Computed values

Q: What does r2SCAN meta-GGA give for a Ga vacancy near the SiO2/Al0.25Ga0.75N interface, polar faces (3.9 Å deep in Al0.25Ga0.75N from interface 2, the N-polar (000-1) face of Al0.25Ga0.75N in contact with SiO2, 4-fold N coordinated) (remark: one site in one model; not converged with the cell's size; an unsure charge correction; the same calculation in HSE06 missed its lab check)?
A: The effective correlation energy U for defect charge q = -1 is 0.28 eV and the effective correlation energy U for defect charge q = -2 is 0.39 eV.

Q: What does DD-PBE0 on HSE06 geometries give for silicon at the gallium position neighboring manganese at the gallium position in wurtzite gallium nitride (No. 186) (charge 0, spin 5/2, about Cs symmetry, nucleus: Si with 4 N at 1.74 to 1.79 Å, part of the defect, 3.18 Å from the atom with the most spin) (remark: the isotropic part lacks core polarization)?
A: The ²⁹Si isotropic hf coupling (Axx + Ayy + Azz)/3 is -2.89 MHz and the ²⁹Si anisotropic HFCC A_aniso (A∥ = A_iso + 2A_aniso) is -0.49 MHz.

Task: estimate the r2SCAN+rVV10//rev-vdW-DF2 result for Si3H8* → SiH3SiHSiH3* + H* over Ni-terminated δ-Ni2Si(100) (axes b < a < c) in the presence of 5.7 Cl per nm² (in-plane cell area 1.05 nm²) (remark: the same calculation in rev-vdW-DF2 missed its lab check on clean surfaces' barriers; an adsorbed state may be short-lived; it may split as it lands).
Answer: activation energy from the adsorbed reactant 0.25 eV

Q: What does r2SCAN meta-GGA give for an O atom (bonded to 4 In; 3.48 Å from the defect) (the lower in shift of 2 such) at an O vacancy (charge +2; the missing O was bonded to 3 In; nearest metals In at 2.2 Å, In at 2.3 Å, In at 2.4 Å, In at 3.1 Å and In at 3.2 Å) in In2O3 with an amorphous structure (remark: not checked against measurements; a learned potential made the glass; without the cell's charged background, about 0.2 eV higher per unit of positive charge; with the core hole its sign may differ)?
A: The initial-state O 1s core-level shift (CLS) from the mean O binding energy in the defect-free film is 0.09 eV and the initial-state O 1s core-level binding energy shift relative to the same atom in the defect-free structure is 0.33 eV.

Task: estimate the r2SCAN meta-GGA result for a Ga atom (bonded to 4 O; 3.91 Å from the defect) at an O vacancy holding one H (charge -1; as H on metal; the missing O was bonded to 3 Ga; nearest metals Ga at 1.7 Å, Ga at 1.7 Å, Ga at 2.0 Å, Ga at 3.3 Å and Ga at 3.3 Å) in Ga2O3 with an amorphous structure (remark: not checked against measurements; a learned potential made the glass; metals trap two of the electrons; without the cell's charged background, about 0.2 eV higher per unit of positive charge; with the core hole its sign may differ).
Answer: initial-state Ga 1s core-level shift (CLS) from the mean Ga binding energy in the defect-free film -0.07 eV and initial-state Ga 1s core-level binding energy shift relative to the same atom in the defect-free structure -0.15 eV

Task: estimate the ωB97M-V/SMD//B3LYP-D4 with no outer waters result for [Hf(C6H5O7)(H2O)5]⁺(aq) (square antiprismatic, singlet, ligand bound by 1 alcohol O and 2 carboxyl O, protonated at carboxyl O; ligand, in any protonation state: citrate).
Answer: IAO-derived charge on the hafnium atom 1.77 e, total IAO partial charge on citrate -1.85 e, average IAO charge per water ligand 0.22 e and intrinsic atomic orbital (IAO) charge of the most positive hydrogen 0.449 e

Q: What does r2SCAN on r2SCAN+rVV10 geometries give for the reaction Si-O + HBr → Si-Br + H-O of one molecule with one Si-O bond in bond-switching model of amorphous SiO2 at normal density (for one representative 1.6 Å Si–O bond, attacked Si coordinated by 4 O, leaving O by 2 Si, Si–O–Si angle 155°) (remark: barely checked against measurements; the glass is a bond-switching model; probably about 0.2 eV too low, to judge by coupled cluster on molecules; the attacked bond doesn't fully break)?
A: The energy of the transition state with respect to the separated reactants (free molecule and glass) is 2.21 eV and the Ea (from the molecule's lowest state next to the bond) is 1.42 eV.

Task: estimate the rev-vdW-DF2 with spin-orbit coupling result for the MoGe2N4/MoGe2N4 bilayer at 0° twist in AbBcBbA BcCaCcB registry (site letters run upward through the stack, cations lowercase and anions uppercase) (remark: not checked against measurements).
Answer: valence band maximum at 0.10 of the way from Γ to M relative to the upper vacuum level -5.601 eV, contribution of layer 1 from the bottom to the valence band maximum 76 %, contribution of layer 2 from the bottom to the valence band maximum 24 %, E_CBM at K w.r.t. the vacuum above the top surface -4.752 eV, contribution of layer 1 from the bottom to the conduction band minimum 0.00 % and contribution of layer 2 from the bottom to the conduction band minimum 100 %

Task: estimate the r2SCAN+rVV10 result for the etch step (*Ge)2(*SiH)Ge• + SF6(g) → (*Ge)2(*SiH)GeF + SF5(g) (the dangling bond taking F from SF6) on Si0.5Ge0.5(100)-(2×1), with one H on each dimer atom (1.22 nm² cell) (remark: one random arrangement of the alloy).
Answer: Δμ⊥ per cell (initial surface → TS, outward positive) -0.30 e Å, Hirshfeld charge at the saddle point on the Ge atom taking part in the reaction 0.09 e, Hirshfeld charge at the saddle point on the S atom taking part in the reaction 0.60 e, Hirshfeld charge at the saddle point on the F atom taking part in the reaction -0.16 e and post-reaction outward dipole of the simulation cell minus that of the pre-reaction surface (any gas-phase product excluded) -0.21 e Å

Q: What does transition-state theory on ωB97M-V//r2SCAN+rVV10 with a CCSD(T) cluster correction give for the reaction Ge-H* + ZnEt2 → Ge-ZnEt* + C2H6 (ligand exchange on a hydrogen-ended surface) on Ge(111) saturated with one H on every outermost Ge atom (A = 1.25 nm² per surface cell) (remark: not checked against measurements)?
A: The lg(k/s⁻¹), adsorbed state → TS, at 300 °C is 1.4 and the lg(k/s⁻¹), adsorbed state → TS, at 400 °C is 3.1.

Task: estimate the ωB97M-V/SMD//B3LYP-D4 result for the second activated complex in the rupture of the Si–N bond of Si(OH)3–NH2 (a cluster mimicking silicon nitride) by HF2⁻ in aqueous medium (no further explicit waters, etchant at 1 mol/L, associative path; at this point: H transfer).
Answer: Wiberg bond index (WBI) for the Si-N bond to the departing group 0.74, IAO charge on the central Si atom 1.85 e and partial charge on the leaving nitrogen from intrinsic atomic orbital analysis -1.05 e

Task: estimate the LAK on r2SCAN geometries result for Ti-substituted 4H-SiC (P63mc, 2.78% of C atoms replaced, dopant density 1.3×10²¹ cm⁻³) (ordered array of neutral impurities on quasi-cubic (k) sites, 4 nearest-neighbor Si, pure host's r2SCAN lattice, local symmetry C1h, spin-orbit coupling neglected) (remark: not checked against measurements).
Answer: calculated mean energy of the second-lowest Ti d level in the gap (above the valence band edge) 2.02 eV, calculated bottom of the second-lowest Ti d level in the gap (above the valence band edge) 1.82 eV, calculated top of the second-lowest Ti d level in the gap (above the valence band edge) 2.13 eV, filling of the second-lowest Ti d level in the gap 100 % and share on Ti of the second-lowest Ti d level in the gap 48 %

Task: estimate the HSE06 hybrid DFT result for Y on Al's site in wurtzite AlN (P63mc) (charge +1, spin 1/2, about Cs symmetry, nucleus: Al with 4 N at 1.87 to 1.90 Å, 4.53 Å from the atom with the most spin, mean of 2 alike) (remark: the isotropic part lacks core polarization).
Answer: smallest-magnitude principal value of the ²⁷Al hyperfine tensor -0.85 MHz, aluminum-27 A-tensor principal value ranked second by magnitude -0.93 MHz and largest-magnitude principal value of the ²⁷Al hyperfine tensor 4.56 MHz

Task: estimate the r2SCAN ΔSCF on r2SCAN+rVV10 geometries result for a surface Si atom (bonded to F and 3 N; 1.7 Å below the adsorbate-free surface's top heavy atom) beside adsorbed atomic O on a-Si3N4 carrying 4.3 F and 4.3 NH per square nanometre (surface concentration Γ = 0.86 nm⁻²) (remark: its lab check passed, but had no case like this; one small patch, and a learned potential made the glass; the surface is metastable, as it has a lower form; a bond of the surface opens).
Answer: BE(Si 2p3/2) relative to E_vac of the surface prior to adsorption (single-line experimental calibration) 107.54 eV, Si 2p3/2 binding energy shift relative to the substrate peak 0.53 eV, Si 2p3/2 CLS in the initial-state approximation, relative to the substrate peak -0.03 eV and screening component of the substrate-referenced silicon 2p3/2 binding-energy shift 0.56 eV

Task: estimate the HSE06 hybrid DFT result for an O vacancy near the interface of orthorhombic HfO2(100) on amorphous Al2O3 (layer: amorphous Al2O3, distance from interface 2: 1.9 Å, bonded atoms: 3 Al) (remark: one site in one model).
Answer: net spin magnetic moment in charge state +2 0.00 μ_B and shortest distance between Al atoms on opposite sides of the vacancy, charge state +2 4.22 Å

Task: estimate the rev-vdW-DF2 result for the reaction Ru(dmpd)2* + O* → Ru(CH3C(CH)CHC(CH2)CH3)(dmpd)* + OH* on Ru(0001) precovered with 7.5 O per nm² (1.59 nm² cell, dmpd: 2,4-dimethylpentadienyl) (remark: this method missed its lab check on clean surfaces' barriers; the clean surface's cell may differ in width).
Answer: transition-state energy relative to that on the clean surface, both referenced to the gas phase 0.67 eV